Calculations on a surface Zn atom (bonded to 4 O; 2.6 Å below the adsorbate-free surface's top heavy atom) beside intact adsorbed HfCl4 on am-InGaZnO₄ with a surface OH concentration of 6.9 per nm² (areal coverage of 0.86 per square nanometer) with r2SCAN ΔSCF on r2SCAN+rVV10 geometries (remark: its lab check passed, but had no case like this; one small patch, and a learned potential made the glass; the surface is metastable, as it has a lower form; its calibration, in a metal, may not carry over; a bond of the surface opens) yield a binding energy Eb of the zinc 2p3/2 level with respect to the vacuum level of the surface without adsorbates (calibrated to one measured line) of 1025.71 eV.